Calculated properties

Within r²SCAN, the Mössbauer hyperfine parameters of 119Sn in cubic TiVRuSn [F-43m] is found to have an isomer shift against CaSnO3 or SnO2 (Sn) of 1.28 mm/s and a quadrupole splitting (Sn) of 0.00 mm/s.
The Mössbauer hyperfine parameters of 119Sn in orthorhombic YCo2SnC [Cmcm] was studied in r²SCAN, where its isomer shift against CaSnO3 or SnO2 (Sn) equals 1.60 mm/s, its quadrupole splitting (Sn) equals -0.67 mm/s, its field gradient Vzz (Sn) equals 8.00 ×10²¹ V/m² and its field gradient's asymmetry (Sn) equals 0.20.
The 119Sn Mössbauer spectrum of BiMn2SnO6 [P1] was studied in r²SCAN, where its isomer shift against CaSnO3 or SnO2 (Sn) equals 0.29 mm/s, its quadrupole splitting (Sn) equals -0.49 mm/s, its field gradient Vzz (Sn) equals 5.59 ×10²¹ V/m² and its field gradient's asymmetry (Sn) equals 0.59.
Within r²SCAN, the Mössbauer hyperfine parameters of 119Sn in tetragonal ZrPd5Sn [P4/mmm] is found to have an isomer shift against CaSnO3 or SnO2 (Sn) of 1.66 mm/s, a quadrupole splitting (Sn) of 0.29 mm/s, a field gradient Vzz (Sn) of -3.45 ×10²¹ V/m² and a field gradient's asymmetry (Sn) of 0.00.